{"compound": "SiHCl3 adsorbed on α-cristobalite SiO2(101) with 2.4 OSiMe3 and 2.4 OH per nm²", "system": "coverage 0.61 per nm², intact", "method": "r2SCAN+rVV10", "remark": "one of several forms of this termination", "shortest nonbonded Cl···H distance between adsorbate Cl and surface H [Å]": 2.94, "largest Si-Cl bond length change upon adsorption [Å]": 0.004, "largest Si-H bond length change upon adsorption [Å]": -0.002}